InGaZnO₄ with an amorphous structure, In atom (bonded to 6 O; 2.78 Å from the defect) at interstitial H (charge -1; as H on metal; nearest metals Zn at 1.7 Å, Zn at 1.7 Å, Ga at 2.2 Å, In at 2.8 Å and In at 3.0 Å)
functional: HSE06 on r2SCAN geometries
remark: such values missed their lab check, which had only other elements; a learned potential made the glass; usually not the lowest form at this charge
C_Q (e²qQ/h) of ¹¹⁵In: 182 MHz